Calculated properties

ωB97M-V//ωB97X-D3(BJ) predicts that the gas-phase formation of SiH4 and HF from SiH3F and H2 by protonolysis has an enthalpy change of the reaction at 298 K of 112.7 kJ/mol, a reaction Gibbs energy ΔrG at 100 °C and 1 bar of 109.4 kJ/mol, a reaction Gibbs energy ΔrG at 200 °C and 1 bar of 108.6 kJ/mol, a reaction Gibbs energy ΔrG at 300 °C and 1 bar of 108.0 kJ/mol and a reaction Gibbs energy ΔrG at 400 °C and 1 bar of 107.6 kJ/mol.
HSE06-D3(BJ)//r2SCAN+rVV10 with a CCSD(T) cluster correction gives the etch step (*Ge)GeH2Cl → *GeCl + GeH2(g) (GeH2 leaving) on Ge(111), with one H on each top Ge atom (1.25 nm² cell) (remark: r2SCAN+rVV10 missed its lab check on desorption) a reaction energy to separated products of 2.23 eV.
optB88-vdW//rev-vdW-DF2 predicts that SiCl2F2 on (010)-oriented NiSi with a mixed Ni/Si terminating layer (crystal axes chosen so that b < a < c) (remark: the same calculation in rev-vdW-DF2 missed its lab check on binding energies) has a harmonic free energy of adsorption at 10 Pa and 200 °C of 0.79 eV, a harmonic free energy of adsorption at 10 Pa and 300 °C of 1.02 eV and a harmonic free energy of adsorption at 10 Pa and 400 °C of 1.25 eV.
PBE0-D3(BJ)//ωB97X-D3(BJ) predicts that the reactant complex of the gas-phase protolysis NiCl2 + H2O2 → Ni(OOH)Cl + HCl (triplet) (remark: not checked against measurements) has an enthalpy change from the free reactants at 298 K of -77.7 kJ/mol.
PBE0-D3(BJ)//ωB97X-D3(BJ) gives gaseous Y(iPr)Cl2 (name: dichloro(isopropyl)yttrium) (remark: not checked against measurements) a vertical IE of 8.34 eV, a first adiabatic ionization energy of 7.47 eV, an EA_v of 0.90 eV, an adiabatic electron affinity (EA_a) of 1.08 eV and a vertical detachment energy (VDE) of the anion of 1.23 eV.
PBEsol on HSE06 geometries predicts that C on N's site next to Li on Al's site in wurtzite AlN (P63mc) (charge 0, spin 1/2, about Cs symmetry, nucleus: C with 1 N at 1.55 Å and 4 Al at 1.90 to 2.27 Å, part of the defect and with the most spin) (remark: this charge is never the stable one) has a ¹³C isotropic hyperfine parameter a_iso of 38.0 MHz, a dipolar part of the ¹³C hyperfine interaction, (A∥ − A_iso)/2 of 48.4 MHz and a Voronoi atomic spin population ρ of 0.520 electrons.
harmonic transition-state theory on rev-vdW-DF2 gives the decomposition of surface-bound HCHO to surface-bound HCO and H on Ru(0001) with 5.9 coadsorbed C2H5 per nm² (surface cell area 1.02 nm²) (remark: this method missed its lab check on clean surfaces' barriers; the layer rearranges into a higher form than its reference, and a lower one may exist; an adsorbed state may be short-lived) a base-10 logarithm of the per-site reverse rate constant in s⁻¹ at 300 °C and unit coverages of 8.1.
PBEsol ΔSCF on r2SCAN+rVV10 geometries predicts that an F atom (in FXe; bonded to Xe) of reacted XeF2 (split into FXe (on O) and F (on In)) on bare bixbyite In2O3(111) (coverage 0.56 per nm²) (remark: its lab check passed, but had no case like this; other products may be lower; less sure, as electrons probably drifted into a level that the hole pulls down; a charge-transfer final state, so the main line may lie higher) has a F 1s core ionization energy (relative to the vacuum level of the surface with no adsorbate, calibrated using one experimental peak) of 688.82 eV.
r2SCAN+rVV10 predicts that the ligand transfer Cl* + Zn(C2H5)2 → C2H5* + ZnCl(C2H5), which hands C2H5 to a top Zn atom (originally bonded to 4 Cl) on exposed (100) plane of delta-phase ZnCl2 (1.82 nm² surface cell) (remark: this method missed its lab check on barriers; a lower path may exist; the saddle may be that of another motion) has an intrinsic activation energy (relative to the adsorbed reactant) of 0.66 eV, a transition-state energy relative to the separated reactants of 0.12 eV, a backward barrier from an intermediate of 0.18 eV and an overall barrier including desorption (largest rise from any state to a later one) of 1.06 eV.
DD-PBE0 on HSE06 geometries predicts that interstitial Ag (Ag_i) in 4H-silicon carbide (4H polytype, charge 0, spin 1/2, about Cs symmetry, nucleus: Si with 4 C at 1.85 to 1.91 Å and 1 Si at 2.44 Å, 2.44 Å from the atom with the most spin) (remark: this charge is never the stable one; the isotropic part lacks core polarization) has a Fermi-contact hyperfine coupling a for silicon-29 of -25.0 MHz and an anisotropic part b of the silicon-29 hyperfine interaction (where A∥ = a + 2b) of -0.78 MHz.
DFT-HSE06 gives a S–Zr defect pair (SO–ZrHf) in monoclinic hafnium oxide (P21/c) (charge -1, spin 1/2, on the O site with 3 Hf at a mean 2.08 Å, about C1 symmetry, nucleus: Hf with 7 O at 2.05 to 2.27 Å, 3.16 Å from the atom with the most spin) a Voronoi atomic spin population ρ of 0.102 electrons, a p contribution to the site's PAW-sphere spin magnetisation of 0.002 electrons and a d-orbital spin population in the atom's PAW sphere of 0.085 electrons.
DFT-r2SCAN predicts that an O atom (bonded to 2 Ga and 1 Zn; 3.90 Å from the defect) at an O vacancy holding one H (charge -1; as H on metal; the missing O was bonded to 2 Ga and 2 Zn; nearest metals Ga at 1.8 Å, Zn at 2.1 Å, Zn at 2.1 Å, Ga at 2.4 Å and Ga at 3.3 Å) in amorphous Ga-Zn oxide (Ga:Zn = 2:1) (remark: such values missed their lab check; a learned potential made the glass; metals trap two of the electrons; includes a lasting rearrangement of the glass) has an electric quadrupole coupling constant C_Q of the O-17 nucleus of 4.92 MHz and an electric field gradient asymmetry parameter of 0.88.
PBEsol on HSE06 geometries gives a N–Sb defect pair (NO–SbSn) in rutile tin dioxide (P42/mnm) (charge +1, spin 1/2, about Cs symmetry, nucleus: Sn with 5 O at 2.02 to 2.07 Å and 1 N at 2.14 Å, 2.14 Å from the atom with the most spin) (remark: the isotropic part lacks core polarization) a Fermi contact term of the ¹¹⁹Sn hyperfine interaction of 234 MHz and an anisotropic part (A∥ − a)/2 of the ¹¹⁹Sn hyperfine interaction of 6.35 MHz.
r2SCAN+rVV10 on rev-vdW-DF2 geometries gives an ordered monolayer of the alcohol C8H18O (R-OH → RO* + ½ H2, R = octyl) on pristine (111) facet of Ni (packing density 5.5 molecules/nm², 2 per supercell) (remark: this kind of calculation missed its lab check; such changes were mostly too negative) a work-function modification Δϕ due to the coating of -1.92 eV.
harmonic transition-state theory on optB88-vdW//rev-vdW-DF2 predicts that SiHF2* → SiF2* + H* on Si/Ti-terminated Ti5Si3(0001) (remark: the same calculation in rev-vdW-DF2 missed its lab check on barriers; the program warned about an electronic state) has a log10 k_fwd (s⁻¹) at 200 °C of 9.7, a log10 k_fwd (s⁻¹) at 300 °C of 10.3, a log10 k_fwd (s⁻¹) at 400 °C of 10.7 and a base-10 logarithm of the per-site reverse rate constant in s⁻¹ at 300 °C and unit coverages of 3.4.
r2SCAN ΔSCF on r2SCAN+rVV10 geometries gives a Cl atom (bonded to W) of intact adsorbed WCl5 on bare Mo(110) (coverage 0.89 per nm²) (remark: not checked against measurements; at best metastable, as a reacted form is lower) a Cl 2p3/2 BE shift, initial-state part (adsorbate-free surface WF added, reference: Cl bonded to H in gas-phase HCl) of -1.72 eV.
PBEsol with a finer k-mesh on r2SCAN+rVV10 geometries gives a shorted metal-ferroelectric-metal structure of Pca2_1 Hf0.5Zr0.5O2(001) with Mo(110) as top and bottom electrodes (8 cation planes thick, ordered alloy, bcc Mo strained to fit the film, abrupt single-domain model, polarization counted from cubic fluorite, with Al in place of the metal of the electrode's first plane at its top interface, at the top electrode) (remark: the same calculation in r2SCAN+rVV10 missed its lab check; an electrode reconstructed; includes any change in the interface's bonding) an n-type SBH difference between polarization states (away from minus toward the electrode) of 0.63 eV.
DFT-HSE06 gives O vacancy with added H near the amorphous Al2O3/amorphous SiO2 interface (5.2 Å into the a-Al2O3 from interface 1) (remark: one site in one model; includes a wider rearrangement of the stack; the carrier is trapped on other atoms nearby; not checked against measurements) an energy required to remove the H atom to a free neutral atom at fixed defect charge 0 of 2.10 eV.
LAK on r2SCAN geometries gives an O atom (bonded to 3 Ga; 3.12 Å from the defect) at interstitial H (charge -1; as H on metal; nearest metals Ga at 1.7 Å, Ga at 1.8 Å, Ga at 2.7 Å, Ga at 3.2 Å and Ga at 3.2 Å) in amorphous ternary oxide containing indium and gallium in a mole ratio of 1 to 5 (remark: such values missed their lab check; a learned potential made the glass; usually not the lowest form at this charge) an electric quadrupole coupling constant C_Q of the O-17 nucleus of 3.85 MHz.
RPBE on r2SCAN geometries gives interstitial Pd (Pd_i) in tungsten mononitride (Pm-3m) (remark: not checked against measurements; it pushes an atom of W off its site) a Pd defect formation energy (reference: elemental bulk Pd) of 3.85 eV.
r2SCAN ΔSCF on r2SCAN+rVV10 geometries predicts that an N atom (bonded to 2 C and Ti, and to W of the surface; one of 3 alike) of intact adsorbed Ti(NMe2)4 on pristine tungsten (110) substrate (coverage 0.88 × 10¹⁴ cm⁻²) (remark: not checked against measurements; at best metastable, as a reacted form is lower) has a N 1s binding energy shift with respect to N bound to 2 C and one Ti in gas-phase TDMAT (work function of the adsorbate-free surface added) of 0.72 eV, an initial-state part of the N 1s shift (relative to N bonded to 2 C and Ti in gaseous Ti(NMe2)4, after adding the adsorbate-free surface's work function) of 2.73 eV and a final-state (screening) part of the N 1s shift (relative to N bonded to 2 C and Ti in gaseous Ti(NMe2)4, after adding the adsorbate-free surface's work function) of -2.01 eV.
DFT-HSE06 gives an O atom (bonded to 2 Si at 1.60 to 1.72 Å with an angle of 138°; 3.4 Å from the defect's centre; 0.1 Å into the amorphous SiO2 from the interface) at interstitial H (charge -1; 2.6 Å into the Si from the interface) in a stack of SiO2 on (110)-oriented Si (remark: one small model of the interface) a q_IAO(O) in the ground state of -0.95 e.
ωB97M-V//ωB97X-D3(BJ) predicts that the reactant complex of the gas-phase oxidative addition Rh(hfac)(CO) + CH3CH2I → Rh(C2H5)(hfac)I(CO) (singlet; hfac: hexafluoroacetylacetonate) (remark: not checked against measurements) has an enthalpy change from the free reactants at 298 K of -127.8 kJ/mol.
RPBE//r2SCAN+rVV10 predicts that the reaction O-AlMeCl* + H → O-AlCl* + CH4 (ligand's removal by a hydrogen atom; following O-H* + AlMe2Cl → O-AlMeCl* + CH4; the grafted Al is bonded to one O and one OH of the surface) on α-cristobalite SiO2(101) with 4.9 single silanols per nm² (1.63 nm² cell) (remark: not checked against measurements) has an Ea (from the adsorbed state) of 0.80 eV, a transition-state energy relative to the separated reactants of 0.87 eV, an Ea,rev (from adsorbed products) of 1.94 eV and an overall energy barrier including desorption (largest rise from any state to a subsequent one) of 0.87 eV.
TASK gives S on the N site of a two-Si-coordinated N dangling bond near the interface of Si3N4 on the polar surfaces of GaN (2.5 Å inside the a-Si3N4 layer, measured from interface 2 with the N-face (000-1) of GaN) (remark: one site in one model; a metastable level in HSE06; the glass itself may hold the carrier; the same calculation in HSE06 missed its lab check) an energy of the +2/+1 transition level relative to the valence-band edge of GaN of 0.83 eV and an energy of the +1/0 transition level relative to the valence-band edge of GaN of 0.91 eV.
HSE06 on r2SCAN+rVV10 geometries gives polar orthorhombic (Pca21) HfO2 with Ti on 6.25% of the cation sites ((001) film at 0% biaxial strain, one quasi-random Hf30Ti2O64 cell, uniform polarization reversal through the tetragonal structure) (remark: not checked against measurements) a polarization switching barrier of 65.3 meV per formula unit.
HSE06 on r2SCAN geometries predicts that an H on metal at an O vacancy holding one H (charge +1) in amorphous ternary oxide containing gallium and zinc in a mole ratio of 1 to 5 (remark: such values missed their lab check, which had only other elements; a learned potential made the glass; some sites include a lasting rearrangement of the glass) has a mean abs(C_Q) for ²H over 22 sites of 0.063 MHz, a ²H C_Q magnitude (min. of 22 sites) of 0.038 MHz, a highest absolute value of C_Q(²H) across 22 sites of 0.095 MHz, a variability (1 SD) in the magnitude of the ²H QCC (C_Q) across 22 sites of 0.016 MHz, a mean ²H abs(C_Q), 8 sites bonded to 1 Ga and 1 Zn of 0.075 MHz and a mean magnitude of the nuclear quadrupole coupling constant C_Q of ²H over the 8 sites bonded to 2 Zn of 0.061 MHz.
DFT-r2SCAN gives As replacing O (AsO) in sapphire (alumina) (N↑ − N↓ equivalent to 1 μB at q = +2 and 0 μB at q = +1) (remark: one charge is never the lowest (negative U)) a mass-weighted displacement ΔQ between charge states +2 and +1 of 2.33 amu^½ Å and a largest atomic displacement between the +2 and +1 charge states of 0.19 Å.
DFT-r2SCAN gives a Ga atom (bonded to 5 O; 2.55 Å from the defect) at interstitial H (charge +1; as a hydroxyl; nearest metals Zn at 2.5 Å, Zn at 2.5 Å, Ga at 2.5 Å, In at 2.7 Å and In at 3.2 Å) in amorphous In-Ga-Zn oxide (In:Ga:Zn = 2:1:2) (remark: not checked against measurements; a learned potential made the glass; without the cell's charged background, about 0.2 eV higher per unit of positive charge; with the core hole its sign may differ) an initial-state Ga 1s core-level binding energy shift relative to the Ga average in the defect-free film of 0.50 eV and a change in the atom's initial-state Ga 1s binding energy on introducing the defect of 0.09 eV.
DFT-r2SCAN gives an extra N atom in amorphous Ta75Si25 (in one cell, at the most stable site, with nearby atoms Ta 2.11, Ta 2.14, Ta 2.15, Ta 2.18, Ta 2.22, Ta 2.32 Å away) (remark: a learned potential made the glass) an atoms-in-molecules (AIM) net charge on the N atom of -1.77 e, a N partial volume (approx.) of 2.9 Å³ and a maximum atomic displacement in the host (occurring for Ta) of 0.21 Å.
transition-state theory on PBEsol with r2SCAN+rVV10's prefactor predicts that a lone lead adatom on monolayer WS2 (remark: the same calculation in r2SCAN+rVV10 missed its lab check on barriers) has a Γ_hop per path in the easiest direction at 25 °C of 2.3e+08 s⁻¹, a Γ_hop per path in the easiest direction at 100 °C of 1.1e+09 s⁻¹, a Γ_hop per path in the easiest direction at 250 °C of 6.4e+09 s⁻¹ and a Γ_hop per path in the easiest direction at 400 °C of 1.7e+10 s⁻¹.
binary-encounter-Bethe (BEB) theory on G0W0 levels//ωB97X-D3(BJ) predicts that gaseous InH2(NMe3) (name: dihydrido(trimethylamine)indium) (remark: not checked against measurements) has a total electron ionization cross section at 8 eV of 0.429 Å², a total electron ionization cross section at 10 eV of 1.02 Å², a total electron ionization cross section at 12 eV of 2.02 Å², a total electron ionization cross section at 15 eV of 3.67 Å², a total electron ionization cross section at 20 eV of 7.17 Å² and a total electron ionization cross section at 30 eV of 12.3 Å².